- Cs$_{3}$SnF$_{5}$(010) (Ibam): DD-RSH-CAM, as a correction to r2SCAN ionisation energy by DD-RSH-CAM at the most stable face 5.96 eV, electron affinity by DD-RSH-CAM 1.17 eV
- SrMgHf$_{2}$O$_{6}$ (P4$_{2}$/nmc): r²SCAN bulk modulus 182 GPa
- CsAlAs$_{2}$Se$_{5}$(1$\bar{2}$0) (P1): r²SCAN surface energy 0.24 J/m2
- GeSb$_{4}$Te$_{4}$ (P$\bar{3}$m1): r2SCAN+rVV10 bulk modulus 37 GPa
- MgHfN$_{2}$ (I4$_{1}$/amd): r²SCAN density 8.59 g/cm³, cohesive energy 6.09 eV/atom
- TlCrGeSeS$_{3}$ (R$\bar{3}$): r²SCAN density 4.51 g/cm³, energy above competing phases 36 meV/atom, cohesive energy 3.61 eV/atom
- CdInSbTe (Pmn21): HSE06 computed least direct gap 0.86 eV
- In2Ge2O7 (Fd-3m): HSE06 computed least direct gap 3.12 eV [observed: In2Ge2O7 (C2/m): band gap = 4.43 eV]
- K$_{4}$Cu$_{2}$Te$_{2}$S(11$\bar{1}$) (C2/c): r²SCAN surface energy 0.15 J/m2
- Ba3Sc4O9 (R-3): HSE06 computed least direct gap 5.32 eV
- Zr$_{7}$W$_{2}$Ge$_{2}$C$_{8}$ (P6$_{3}$/mmc): LDA bulk modulus 235 GPa
- LaTaSiO$_{6}$ (P312): r²SCAN volume 12.6 Å³/atom